First-principles data

DFT-HSE06 predicts that monoclinic Ga2InP2Sb (Cm, monoclinic) has a calculated direct band gap of 1.152 eV.
r2SCAN+SOC gives the (100) surface of BaAgSi (Immm) (4.5 Å film) a calculated band-gap energy of 0.00 eV.